Computed values

## PbAlIrO6 (P-31c)
DFT-r2SCAN results
density of states at the Fermi level with spin-orbit coupling: 0.09 per eV per atom

## cubic HfFeCoGa (F-43m, no. 216)
DFT-r2SCAN results
density of states at the Fermi level with spin-orbit coupling: 0.47 per eV per atom

## hexagonal BaAgBi (P6_3/mmc, no. 194)
r²SCAN+rVV10 results
density of states at the Fermi level with spin-orbit coupling: 0.011 per eV per atom

## tetragonal Sr8Bi5S (I-4, no. 82)
r²SCAN+rVV10 results
density of states at the Fermi level with spin-orbit coupling: 0.39 per eV per atom

## orthorhombic Sc6FeIr5 (Immm, no. 71)
DFT-r2SCAN results
density of states at the Fermi level with spin-orbit coupling: 0.21 per eV per atom
cohesive energy including spin-orbit coupling: 5.97 eV/atom

## trigonal NaPtIrO6 (P-31c, no. 163)
DFT-r2SCAN results
density of states at the Fermi level with spin-orbit coupling: 0.50 per eV per atom

## trigonal BiPoI (P3m1, no. 156)
r²SCAN+rVV10 results
density of states at the Fermi level with spin-orbit coupling: 0.03 per eV per atom

## rhombohedral PbSb2Po4 (R-3m, no. 166)
r²SCAN+rVV10 results
density of states at the Fermi level with spin-orbit coupling: 0.014 per eV per atom

## orthorhombic IrOF2 (Pca2_1, no. 29)
r²SCAN+rVV10 results
density of states at the Fermi level with spin-orbit coupling: 0.21 per eV per atom

## cubic TiFePtZn (F-43m, no. 216)
DFT-r2SCAN results
density of states at the Fermi level with spin-orbit coupling: 0.33 per eV per atom